Computed values

* Co3Fe2Mn2 [I4/mmm]: MEAM (force field) C44 117.6 GPa, Hill-averaged Poisson ratio 0.327, speed of sound (longitudinal, polycrystalline) 5.766 km s⁻¹, transverse wave speed c_T in a polycrystalline solid 2.924 km s⁻¹, Debye characteristic temperature from elastic data 430.5 K
* chalcopyrite zinc silicon phosphide: DFT-PBEsol C44 71.68 GPa, Hill-averaged Poisson ratio 0.251, speed of sound (longitudinal, polycrystalline) 6.948 km s⁻¹, transverse wave speed c_T in a polycrystalline solid 4.007 km s⁻¹, Debye characteristic temperature from elastic data 499.0 K [measured: Debye temperature 445 K (chalcopyrite, calorimetric, 0 K value, low-temperature specific heat)]
* copper aluminum ditelluride (CuAlTe2) [I-42d]: PET-OMat-S (machine-learned potential) C44 29.41 GPa, Hill-averaged Poisson ratio 0.313, speed of sound (longitudinal, polycrystalline) 3.909 km s⁻¹, transverse wave speed c_T in a polycrystalline solid 2.038 km s⁻¹, Debye characteristic temperature from elastic data 223.7 K [measured: Debye temperature 303 K (chalcopyrite)]
* CaGe2PtSi [I4mm]: PET-MAD-S 1.6 (machine-learned potential) C44 33.88 GPa, Hill-averaged Poisson ratio 0.351, speed of sound (longitudinal, polycrystalline) 4.201 km s⁻¹, transverse wave speed c_T in a polycrystalline solid 2.010 km s⁻¹, Debye characteristic temperature from elastic data 252.2 K
* Cr2K2O8Sr [R-3m]: DFT-PBEsol C44 18.88 GPa, Hill-averaged Poisson ratio 0.321, speed of sound (longitudinal, polycrystalline) 4.361 km s⁻¹, transverse wave speed c_T in a polycrystalline solid 2.239 km s⁻¹, Debye characteristic temperature from elastic data 304.5 K
* IrFe8 [I4/mmm]: PET-OMat-S (machine-learned potential) C44 159.4 GPa, maximum zone-centre vibrational frequency of the computational cell 242.7 cm^-1, Hill-averaged Poisson ratio -0.080, speed of sound (longitudinal, polycrystalline) 4.079 km s⁻¹, transverse wave speed c_T in a polycrystalline solid 2.989 km s⁻¹, Debye characteristic temperature from elastic data 429.2 K
* Ag3As2Cs3 [R-3m]: DFT-HSE06 C44 8.08 GPa, Hill-averaged Poisson ratio 0.337, speed of sound (longitudinal, polycrystalline) 2.291 km s⁻¹, transverse wave speed c_T in a polycrystalline solid 1.137 km s⁻¹, Debye characteristic temperature from elastic data 117.0 K
* WRuB4 [P-6m2]: PET-MAD-S 1.6 (machine-learned potential) C44 191.0 GPa, Hill-averaged Poisson ratio 0.199, speed of sound (longitudinal, polycrystalline) 7.339 km s⁻¹, transverse wave speed c_T in a polycrystalline solid 4.497 km s⁻¹, Debye characteristic temperature from elastic data 706.6 K
* Cu3PdPt2 [P4/mmm]: MACE-MPA-0 (machine-learned potential) C44 96.44 GPa, Hill-averaged Poisson ratio 0.346, speed of sound (longitudinal, polycrystalline) 4.086 km s⁻¹, transverse wave speed c_T in a polycrystalline solid 1.981 km s⁻¹, Debye characteristic temperature from elastic data 276.1 K
* Au2SrZn2 [I4/mmm]: MACE-MPA-0 (machine-learned potential) C44 20.72 GPa, Hill-averaged Poisson ratio 0.380
* Ni3AuZn2 [P4/mmm]: PET-OMat-S (machine-learned potential) C44 98.38 GPa, Hill-averaged Poisson ratio 0.399, speed of sound (longitudinal, polycrystalline) 4.247 km s⁻¹, transverse wave speed c_T in a polycrystalline solid 1.745 km s⁻¹, Debye characteristic temperature from elastic data 251.5 K
* Pd4Sc2YZn [R-3m]: PET-OMAD-S (machine-learned potential) C44 17.72 GPa, Hill-averaged Poisson ratio 0.380, speed of sound (longitudinal, polycrystalline) 4.039 km s⁻¹, transverse wave speed c_T in a polycrystalline solid 1.778 km s⁻¹, Debye characteristic temperature from elastic data 230.2 K
* Mg2NiCu [Fm-3m]: DFT-PBEsol C44 71.15 GPa, Hill-averaged Poisson ratio 0.308
* FrZnBi [P-6m2]: PET-MAD-S 1.6 (machine-learned potential) C44 8.34 GPa, Hill-averaged Poisson ratio 0.254, speed of sound (longitudinal, polycrystalline) 2.366 km s⁻¹, transverse wave speed c_T in a polycrystalline solid 1.359 km s⁻¹, Debye characteristic temperature from elastic data 131.3 K
* CoFe5Mn2 [P-6m2]: MEAM (force field) C44 38.17 GPa, Hill-averaged Poisson ratio 0.373, speed of sound (longitudinal, polycrystalline) 5.443 km s⁻¹, transverse wave speed c_T in a polycrystalline solid 2.446 km s⁻¹, Debye characteristic temperature from elastic data 360.6 K
* Ir2Ni3Ru5 [P3m1]: MACE-MPA-0 (machine-learned potential) C44 125.7 GPa, Hill-averaged Poisson ratio 0.275